DFT results

HSE06 hybrid DFT gives CuTe$_2$Y in C2/m a volumetric mass density of 6.016 g/cm^3, a ⟨d$_{NN}$⟩ of 2.736 Å, a unit-cell edge length a of 15.71 Å, a cell parameter along the b axis of 4.333 Å, a cell parameter along the c axis of 7.477 Å and a β angle of the conventional unit cell of 117.8 °. r2SCAN meta-GGA gives Bi$_5$S$_5$Sn in C2/m a volumetric mass density of 7.097 g/cm^3, a ⟨d$_{NN}$⟩ of 2.786 Å, a unit-cell edge length a of 13.25 Å, a cell parameter along the b axis of 5.926 Å, a cell parameter along the c axis of 8.267 Å and a β angle of the conventional unit cell of 107.4 °.